First-principles data

Calculations on Cu₂SrSnSe₄ (I4̄2m) with evGW@r2SCAN yield a computed band gap of 0.8 eV.

Calculations on C₈H₈BrNSe₂ (P2₁) with rVV10 yield a computed band gap of 1.3 eV.

With PBEsol+DMFT, we obtain for nickel diselenide (Pbca) a maximum PM-phase persistent d-shell moment of 0.229 μ_B, a largest instantaneous d-shell moment m_inst of 1.080 μ_B and a quasiparticle mass renormalisation of 1.433.

With AM05, we obtain for Cu2TeSe6 (P-31m) an E_f of 0.0 eV per atom.

With r²SCAN, we obtain for ordered VTe₀.₇₅Se₁.₂₅ (Pm) an average of the 6 shortest interatomic distances from the V site of 2.558 Å.

Calculations on Nb2Co8NiTi (P3m1) with SevenNet-0 (machine-learned potential) yield a wavenumber of the lowest-lying optical phonon at the Brillouin zone centre (negative if imaginary) of 49.36 cm-1.

With HISS, we obtain for LuPdAl (Pnma) (-1.5% uniaxial strain along [001]) a mean atomic volume of 19 Å³/atom.

Calculations on CoNi3SiGe (P3m1) with DFT-LDA yield an E_f of -0.4 eV per atom.

With r²SCAN, we obtain for PtCu5In4 (P3m1) (remark: doubtful) a D(E) averaged from about 0.2 eV below to about 0.2 eV above E_F of 0.386 states/eV per atom.

With r²SCAN, we obtain for PbTiSe3 (Amm2) a mean atomic volume of 27 Å³/atom.

With rev-vdW-DF2, we obtain for oxygen (P4₂/mnm) (at a pressure of 8 GPa) a largest local magnetic moment (spin contribution) of 0.787 μ_B.

With rev-vdW-DF2, we obtain for As2Te5 (C2/m) a mean atomic volume of 31 Å³/atom.